| formula | case | functional | remark | result |
|---|---|---|---|---|
| gas-phase reaction AlCl2(NEtMe) → AlCl(NEtMe) + Cl | - | a collision-limit estimate on ωB97M(2)//PBE0-D3(BJ) | not checked against measurements | upper-limit estimate of log10(k$_{∞}$ / s⁻¹) at T = 200 °C -37.9; upper-limit estimate of log10(k$_{∞}$ / s⁻¹) at T = 300 °C -28.3; upper-limit estimate of log10(k$_{∞}$ / s⁻¹) at T = 400 °C -21.6 |
| a shorted capacitor of tetragonal (P4mm) PbTiO3 (001) between V(001) electrodes | 17 cation planes thick, ending in TiO2, bcc V strained to fit the film, abrupt single-domain model, planes counted from the interface that the polarization points away from | r2SCAN+rVV10 | not checked against measurements; the electrode is strained by up to 7.9% | layer-resolved density of states at E$_{F}$ for cation layer 13 0.54 per eV per cation; layer-resolved density of states at E$_{F}$ for cation layer 14 0.0063 per eV per cation; layer-resolved density of states at E$_{F}$ for cation layer 15 0.65 per eV per cation; layer-resolved density of states at E$_{F}$ for cation layer 16 0.0081 per eV per cation; layer-resolved density of states at E$_{F}$ for cation layer 17 0.46 per eV per cation |